We ran DFT-PBEsol on BaSrTiZrO6 in F-43m (biaxially strained by -2.4% in the (001) plane, cell otherwise fixed) and found that its mean nearest-neighbor separation is 2.112 Å, its shortest Sr nearest-neighbour distance is 2.792 Å and its maximum distance from Sr to its first-shell neighbors is 2.827 Å.

We ran DFT-PBE on In2GaAlO6 in P-6m2 (sheared by +1.5% between the [0001] and [11-20] axes) and found that its mean nearest-neighbor separation is 1.983 Å, its shortest Al nearest-neighbour distance is 1.888 Å and its maximum distance from Al to its first-shell neighbors is 1.922 Å.